Calculations on a P63/mmc La(0001) contact on F-43m BAs(110) with r2SCAN+rVV10 with HSE06 band edges (remark: this method failed a lab check: a barrier's change between two metals on one substrate) yield an electron injection barrier of 1.38 eV and a hole injection barrier of 0.372 eV.

Calculations on a Pm-3m NdCd(110) contact on P63/mmc BN(0001) with r2SCAN+rVV10 with HSE06 band edges (remark: this method failed a lab check: a barrier's change between two metals on one substrate; 4f levels left out) yield an electron injection barrier of 0.997 eV and a hole injection barrier of 4.52 eV.

With r2SCAN+rVV10 with HSE06 band edges, we obtain for a P63/mmc Re(10-10) contact on Pnma GdAlO3(110) (remark: this method failed a lab check: a barrier's change between two metals on one substrate; 4f levels left out) an electron injection barrier of 2.95 eV and a hole injection barrier of 3.88 eV.

Calculations on an I4/mmm In(110) contact on C2/m Y2Si2O7(110) with r2SCAN+rVV10 with HSE06 band edges (remark: this method failed a lab check: a barrier's change between two metals on one substrate) yield an electron injection barrier of 2.48 eV and a hole injection barrier of 4.14 eV.

Calculations on a Pnnm CuSe2(101) contact on Pnma YCuS2(100) with r2SCAN+rVV10 with HSE06 band edges (remark: this method failed a lab check: a barrier's change between two metals on one substrate) yield an electron injection barrier of 1.88 eV and a hole injection barrier of 0.776 eV.

Calculations on a Pm-3m ScPt(110) contact on P212121 BaSiO3(001) with r2SCAN+rVV10 with HSE06 band edges (remark: this method failed a lab check: a barrier's change between two metals on one substrate) yield an electron injection barrier of 0.670 eV and a hole injection barrier of 5.79 eV.

Calculations on Pnma SrRuO3(010) on P-4m2 Ga2AsP(001) [zincblende (100)] with r2SCAN+rVV10 with HSE06 band edges (remark: this method failed a lab check: a barrier's change between two metals on one substrate) yield an electron injection barrier of 0.839 eV and a hole injection barrier of 0.921 eV.

Measurements on Al on GaAs find a Schottky barrier for electrons of 0.83 eV ((100) face, n-type, excess Ga at interface before Al deposition) and a Schottky barrier for holes of 0.61 eV (p-type, effective barrier, before plasma exposure, current-voltage). With r2SCAN with HSE06 band edges, we obtain for the GaAs(001)/Al interface (remark: this method failed a lab check: a barrier's change between two contacts on one III–V crystal; this method failed a lab check: a barrier's change between two nitrides or other such compounds on Si or Ge) an electron injection barrier of 0.588 eV and a hole injection barrier of 0.637 eV.

Calculations on a P63/mmc Zr(0001) contact on Fm-3m BaF2(111) with r2SCAN+rVV10 with HSE06 band edges (remark: this method failed a lab check: a barrier's change between two metals on one substrate) yield an electron injection barrier of 1.55 eV and a hole injection barrier of 7.29 eV.

With r2SCAN+rVV10 with HSE06 band edges, we obtain for an I41/amd Sn(100) contact on I4/mcm KInTe2(100) (remark: this method failed a lab check: a barrier's change between two metals on one substrate) an electron injection barrier of 0.0909 eV and a hole injection barrier of 1.52 eV.

Calculations on Pb(111)/GeO2(101) (rutile structure) with r2SCAN+rVV10 with HSE06 band edges yield an electron injection barrier of 0.552 eV.

With r2SCAN+rVV10 with HSE06 band edges, we obtain for Ir(111)/Sr-terminated SrHfO3(010) (orthorhombic perovskite structure) an electron injection barrier of 2.87 eV.